LDA run on ordered Sc₀.₆₂₅Al₀.₃₇₅N [Pmmm] (remark: doubtful: it includes the strain energy of another functional's geometry) finished: enthalpy of formation = -1.98 eV/atom